First-principles data

Within DFT-r2SCAN, In2ScGaO6 [P-6m2] is found to have a conduction-band effective mass of 0.27 m_e. Within GLLB-SC, GaAl2N3 [P3m1] (biaxially strained by -3% in the (0001) plane, cell otherwise fixed) is found to have a conduction-band effective mass of 0.34 m_e. Mg3SSeTe [P3m1] (-0.5% uniaxial strain along [11-20]) was studied in DFT-PBE, where its conduction-band effective mass equals 0.21 m_e. Be2PI [P3m1] was studied in PBE+D3(BJ), where its conduction-band effective mass equals 0.48 m_e. ordered Ca0.5Sr0.5ZrO3 [Cmmm] was studied in MS2, where its conduction-band effective mass equals 0.54 m_e. Within vdW-DF2, rhombohedral BiAlO3 [R3c] (+2.4% uniaxial strain along [0001]) is found to have a conduction-band effective mass of 0.42 m_e. Within DFT-PBEsol, ordered BaHf0.25Zr0.25Ti0.5O3 [I4/mmm] is found to have a conduction-band effective mass of 0.59 m_e. Sr2SnS4 [Ama2] (biaxially strained by +2.4% in the (010) plane, cell otherwise fixed) was studied in mBJ, where its conduction-band effective mass equals 0.83 m_e. Within DFT-PBEsol, ordered Sn0.25Ge0.75O2 [Immm] (-0.8% uniaxial strain parallel to [010]) is found to have a conduction-band effective mass of 0.21 m_e. Within DFT-r2SCAN, Ge2Si [I-4m2] (+2% (110) biaxial strain) (remark: doubtful) is found to have a conduction-band effective mass of 0.26 m_e. Within DFT-PBEsol, MgZn3O4 [Pmm2] (+0.8% uniaxial strain along [100]) is found to have a conduction-band effective mass of 0.21 m_e. Within DFT-PBEsol, cesium tetrabromomercurate [P21] (lattice parameters set to Cs2HgI4 values) is found to have a conduction-band effective mass of 0.60 m_e. ordered Ba0.75Sr0.25Zr0.5Hf0.5O3 [I4mm] was studied in DFT-PBE, where its conduction-band effective mass equals 0.49 m_e. ordered GaP0.6As0.4 [I-4m2] was studied in DFT-PBE, where its conduction-band effective mass equals 0.06 m_e. Within DFT-PBEsol, AlB4P5 [Cm] (remark: doubtful) is found to have a conduction-band effective mass of 0.37 m_e. Within DFT-PBEsol, LaYTe3 [P3m1] is found to have a conduction-band effective mass of 0.37 m_e.